Calculated properties

Crystal  Space group  Case  Functional  Density of states within about 0.2 eV of the Fermi energy [states/eV per atom]
Sc6MnAs2  P-62m  (10-10) surface, 12.5 Å film  r²SCAN+rVV10  0.797